Computed values

Within HSE06, elpasolite Cs2KAlF6 (Fm-3m) is found to have a theoretical smallest direct gap of 9.001 eV.